Simulation summary

* Ca$_2$SiO$_4$ (space group P2$_1$/m): r2SCAN meta-GGA energy relative to the Pnma structure 35.11 meV/atom
* fluorite-type SnO$_2$: r2SCAN+D3(BJ)-ATM energy relative to the Pnma structure 104.5 meV/atom
* AgTlTe (space group P4/nmm): vdW-DF3-opt2 (remark: doubtful: it includes the strain energy of another functional's geometry) energy relative to the Pnma structure 15.81 meV/atom
* NiSi (space group Fm-3m): HSE06 hybrid DFT (remark: doubtful: it includes the strain energy of another functional's geometry) energy relative to the Pnma structure 598.4 meV/atom
* YScO$_3$ (space group P6$_3$/mmc): WC (remark: doubtful: it includes the strain energy of another functional's geometry) energy relative to the Pnma structure 22.72 meV/atom
* HfPtSi (space group F-43m): rSCAN (remark: doubtful: it includes the strain energy of another functional's geometry) energy relative to the Pnma structure 56.22 meV/atom